DFT results

At the binary-encounter-Bethe (BEB) theory on Hartree-Fock orbitals with an ωB97M-V threshold level, gaseous SiCl3(O2CH) (name: trichloro(formato)silane) (remark: not checked against measurements) shows an electron-impact TICS at 100 eV of 14.7 Å², an electron-impact TICS at 200 eV of 11.9 Å², an electron-impact TICS at 500 eV of 7.11 Å² and an electron-impact TICS at 1000 eV of 4.33 Å².
According to binary-encounter-Bethe (BEB) theory on Hartree-Fock orbitals with an ωB97M-V threshold, gaseous HfCl4(thf) (name: tetrachloro(tetrahydrofuran)hafnium) (remark: not checked against measurements; Hartree-Fock's electronic state may differ from DFT's) has an electron-impact TICS at 100 eV of 25.5 Å², an electron-impact TICS at 200 eV of 20.3 Å², an electron-impact TICS at 500 eV of 11.9 Å² and an electron-impact TICS at 1000 eV of 7.22 Å².
According to binary-encounter-Bethe (BEB) theory on Hartree-Fock orbitals with an ωB97M-V threshold, gaseous SiH3(OAc) (name: (acetato)silane) (remark: not checked against measurements) has an electron-impact TICS at 100 eV of 10.4 Å², an electron-impact TICS at 200 eV of 8.57 Å², an electron-impact TICS at 500 eV of 5.16 Å² and an electron-impact TICS at 1000 eV of 3.16 Å².
At the binary-encounter-Bethe (BEB) theory on Hartree-Fock orbitals with an ωB97M-V threshold level, gaseous TeO2 (name: tellurium dioxide) (remark: not checked against measurements) shows an electron-impact TICS at 100 eV of 6.77 Å², an electron-impact TICS at 200 eV of 5.59 Å², an electron-impact TICS at 500 eV of 3.38 Å² and an electron-impact TICS at 1000 eV of 2.07 Å².
At the binary-encounter-Bethe (BEB) theory on Hartree-Fock orbitals with an ωB97M-V threshold level, gaseous Ge(SiCl3)Cl3 (name: trichloro(trichlorosilyl)germane) (remark: not checked against measurements) shows an electron-impact TICS at 100 eV of 21.5 Å², an electron-impact TICS at 200 eV of 16.6 Å², an electron-impact TICS at 500 eV of 9.52 Å² and an electron-impact TICS at 1000 eV of 5.71 Å².
At the binary-encounter-Bethe (BEB) theory on Hartree-Fock orbitals with an ωB97M-V threshold level, gaseous SiH2(OH)2 (name: dihydroxysilane) (remark: not checked against measurements) shows an electron-impact TICS at 100 eV of 6.71 Å², an electron-impact TICS at 200 eV of 5.57 Å², an electron-impact TICS at 500 eV of 3.39 Å² and an electron-impact TICS at 1000 eV of 2.08 Å².
At the binary-encounter-Bethe (BEB) theory on Hartree-Fock orbitals with an ωB97M-V threshold level, gaseous SiF3(SH) (name: trifluoro(sulfanyl)silane) (remark: not checked against measurements) shows an electron-impact TICS at 100 eV of 8.03 Å², an electron-impact TICS at 200 eV of 6.94 Å², an electron-impact TICS at 500 eV of 4.38 Å² and an electron-impact TICS at 1000 eV of 2.74 Å².
At the binary-encounter-Bethe (BEB) theory on Hartree-Fock orbitals with an ωB97M-V threshold level, gaseous Mo(iPr)F5 (name: pentafluoro(isopropyl)molybdenum) (remark: not checked against measurements; Hartree-Fock's electronic state may differ from DFT's) shows an electron-impact TICS at 100 eV of 14.9 Å², an electron-impact TICS at 200 eV of 13.3 Å², an electron-impact TICS at 500 eV of 8.60 Å² and an electron-impact TICS at 1000 eV of 5.42 Å².
At the binary-encounter-Bethe (BEB) theory on Hartree-Fock orbitals with an ωB97M-V threshold level, gaseous Bi(OH)3 (name: trihydroxobismuth) (remark: not checked against measurements) shows an electron-impact TICS at 100 eV of 8.93 Å², an electron-impact TICS at 200 eV of 7.47 Å², an electron-impact TICS at 500 eV of 4.57 Å² and an electron-impact TICS at 1000 eV of 2.82 Å².
At the binary-encounter-Bethe (BEB) theory on Hartree-Fock orbitals with an ωB97M-V threshold level, gaseous SnMe3F (name: fluorotrimethyltin) (remark: not checked against measurements) shows an electron-impact TICS at 100 eV of 12.8 Å², an electron-impact TICS at 200 eV of 10.3 Å², an electron-impact TICS at 500 eV of 6.06 Å² and an electron-impact TICS at 1000 eV of 3.68 Å².
At the binary-encounter-Bethe (BEB) theory on Hartree-Fock orbitals with an ωB97M-V threshold level, gaseous Ge(OH)4 (name: tetrahydroxygermane) (remark: not checked against measurements) shows an electron-impact TICS at 100 eV of 9.45 Å², an electron-impact TICS at 200 eV of 8.14 Å², an electron-impact TICS at 500 eV of 5.09 Å² and an electron-impact TICS at 1000 eV of 3.16 Å².
At the binary-encounter-Bethe (BEB) theory on Hartree-Fock orbitals with an ωB97M-V threshold level, gaseous InMe2F (name: fluorodimethylindium) (remark: not checked against measurements) shows an electron-impact TICS at 100 eV of 10.4 Å², an electron-impact TICS at 200 eV of 8.74 Å², an electron-impact TICS at 500 eV of 5.44 Å² and an electron-impact TICS at 1000 eV of 3.39 Å².